* monoclinic HfO2, defect pair of an O monovacancy and a F atom occupying an O lattice site (V_O–F_O), charge 0, spin 1/2, on the O site with 4 Hf at a mean 2.20 Å and the O site with 3 Hf at a mean 2.08 Å, about C1 symmetry, nucleus: Hf with 6 O at 2.03 to 2.28 Å, 3.28 Å from the atom with the most spin: PBEsol on HSE06 geometries (remark: hardly checked against measurements for such a metal; the orbital term is left out, and may be large; the isotropic part lacks core polarization) ¹⁷⁷Hf isotropic hyperfine parameter a_iso 3.38 MHz, axial hyperfine constant b of hafnium-177 with A∥ = a + 2b -2.60 MHz